Computed values

Calculations on Zn5S2SeTe2 (I-4m2) with PET-OMat-S+D3(BJ) (machine-learned potential) yield a stiffness matrix element C44 of 36.11 GPa, a Poisson's ratio (Voigt–Reuss–Hill average) of 0.306, a polycrystalline longitudinal sound velocity of 4.322 km s⁻¹, an isotropic aggregate V_S of 2.283 km s⁻¹ and a Debye characteristic temperature from elastic data of 265.6 K.

With LAK, we obtain for Sc3RuAg2 (P4/mmm) (uniaxial strain ε = +2% along [001]) a calculated energy band gap of 0.00 eV.